Computed values

With PBEsol on rescaled r2SCAN geometries, we obtain for cleavage through a sheet of Cl on N sites in the (100) plane of TiN in Fm-3m (2.79 Cl per nm² or 1 per 4 primitive cells of the plane, neutral cell, cut between atomic planes 2.12 Å apart, with Ti and N outermost on both sides) (remark: not checked against measurements) a change in rigid work of separation per Cl atom relative to the pure crystal of -1.40 eV, an ideal cleavage strength (rigid separation, estimated at the opening where the r2SCAN stress peaks) of 27.7 GPa and a peak traction change Δσ_max/σ_max,0 relative to the pure crystal (estimated at the r²SCAN peak opening) of -17.4 %.